Simulation summary

B<sub>4</sub>BaO<sub>12</sub>Sb<sub>2</sub>(010) slab [C2/c, No. 15], 2 O termination above Ba (out of BaB<sub>2</sub>), 2 B (out of BaB<sub>2</sub>), 2 O and 2 O / r²SCAN / outward displacement of the outermost O atoms relative to the slab centre: -0.03 angstrom
LaY7O12 [I212121], (011) surface, ending in Y over O, from the bulk band edges / HSE / VBM depth below vacuum: 5.64 eV